Simulation summary

Ba6N3Se (P21/m) by r2SCAN+rVV10 => spontaneous magnetization 0.012 T, spin polarization ratio at the Fermi level 21 %
Zr2MnFe (P4/mmm) by r2SCAN meta-GGA => spontaneous magnetization 0.57 T, spin polarization ratio at the Fermi level -43 %
trigonal MgCo(OH)2Cl2 (P3m1) by r2SCAN+U+rVV10 => spontaneous magnetization 0.35 T
trigonal LiPbMnCl6 (P-31c) by r2SCAN+U => spontaneous magnetization 0.21 T, spin polarization ratio at the Fermi level 100 %